Computed values

| crystal | functional | interfacial energy [J/m²] |
|---|---|---|
| LaCu₂ on top of InGaAs₂(001) | r2SCAN | -1.68 |
| Hf₂Ga on top of AlN(0001) | r2SCAN | 1.51 |
| VP4 on InAlAs2(001) | r2SCAN | 1.01 |
| PtTe on top of ZnO(0001) | r2SCAN | 1.11 |
| In on top of GaAs(100) | r2SCAN | 0.28 |
| Pb on top of Si(110) | r2SCAN | 0.84 |
| NbRh on top of CdZnTe₂(001) | r2SCAN | 0.74 |
| Y on top of Ge(111) | r2SCAN | -3.67 |
| Tl on top of GaSb(100) | r2SCAN | 0.47 |
| TiB2 on AlN(10-10) | r2SCAN | 3.52 |
| Pd₂Ge on top of Ga₂AsP(110) | r2SCAN | 1.11 |
| HfH₂ on top of Ge(100) | r2SCAN | 0.88 |